crystal & symmetry & theory & remark & energy of mixing from In6GaBi and Sn6GaBi in the P4/mmm structure [meV/atom] \\
\hline
InSn5GaBi & P4/mmm & PBEsol+D3 & doubtful: it includes the strain energy of another functional's geometry & 1.807 \\
In3Sn3GaBi & Pmm2 & PBEsol & doubtful: the cell and its end members may not have kept one structure & -2.564 \\